Computed values

alpha-aluminum oxide, W$_\text{i}$, +1 charge state, S = 1/2, near-Ci symmetry by HSE06 → total net spin on aluminum atoms 0.04 electrons, total net spin on oxygen atoms 0.24 electrons, total net spin on tungsten atoms 0.72 electrons